{"formula": "alpha-quartz SiO2", "sg": "P3121", "xc": "PBEsol", "energy difference ΔE with respect to the P6222 phase [meV atom⁻¹]": -7.35}
{"formula": "tetragonal GeO2", "xc": "SevenNet-0 (machine-learned potential)", "energy difference ΔE with respect to the P6222 phase [meV atom⁻¹]": -47.20}
{"formula": "titanium oxide (TiO2)", "sg": "#152", "xc": "AM05", "remark": "doubtful: it includes the strain energy of another functional's geometry", "energy difference ΔE with respect to the P6222 phase [meV atom⁻¹]": 0.02}
{"formula": "rutile SnO2", "sg": "P42/mnm", "xc": "PBEsol", "energy difference ΔE with respect to the P6222 phase [meV atom⁻¹]": -483.2}
{"formula": "C11b WSi2", "xc": "WC", "remark": "doubtful: it includes the strain energy of another functional's geometry", "energy difference ΔE with respect to the P6222 phase [meV atom⁻¹]": -67.58}